| compound | space group | system | method | 589 nm refractive index calculated with the HSE06 hybrid functional | Δn at 589 nm (HSE06 bands) |
|---|---|---|---|---|---|
| Sn2O3 | R-3 | wavelength: 589 | HSE06 hybrid DFT | 1.97 | 0.045 |
| orthorhombic LaGaO3 | Pnma | wavelength: 589 | HSE06 hybrid DFT | 2.05 | 0.025 |
| LiScO<sub>2</sub> | I4<sub>1</sub>/amd, no. 141 | wavelength: 589 | HSE06 hybrid DFT | 1.90 | 0.011 |
| SrSnGeO<sub>5</sub> | C2/c, no. 15 | wavelength: 589 | HSE06 hybrid DFT | 1.80 | 0.036 |
| Ta<sub>2</sub>O<sub>5</sub> | Pmmn, no. 59 | wavelength: 589 | HSE06 hybrid DFT | 2.08 | 0.270 |
| Li<sub>4</sub>NH | I4<sub>1</sub>/a, no. 88 | wavelength: 589 | HSE06 hybrid DFT | 2.16 | 0.141 |
| Ca<sub>3</sub>Ti<sub>2</sub>O<sub>7</sub> | Cmcm, no. 63 | wavelength: 589 | HSE06 hybrid DFT | 2.11 | 0.052 |
| Ba<sub>3</sub>In<sub>4</sub>O<sub>9</sub> | R32, no. 155 | wavelength: 589 | HSE06 hybrid DFT | 2.00 | 0.051 |